r2SCAN+rVV10 gives tetragonal Nb5Be2Sb [#140] a B_0 of 175 GPa. r²SCAN predicts that monoclinic Ba6RhAu3 [#14] has a B_0 of 23 GPa. r²SCAN predicts that a (100) slab of tetragonal SrZn3Ga [#119] has a work function of 3.70 eV. LDA predicts that ZnSc2O4 [Fd-3m] has an E_f of -3.24 eV/atom.